Compound & Symmetry & Case & Functional & Result \\
\hline
V₂CaO₆ & C2/m & Cd replacing vanadium (Cd_V), 1 of 6 replaced & DFT-PBEsol & lattice constant a 10.99 Å; lattice constant b 3.656 Å; lattice constant c 7.087 Å; mean distance from the doped site to its 5 nearest neighbours 2.159 Å; change in volume per atom 3.490 % \\
SnHfS₄ & C2/c & - & r²SCAN+D3(BJ) & calculated smallest direct gap 1.171 eV \\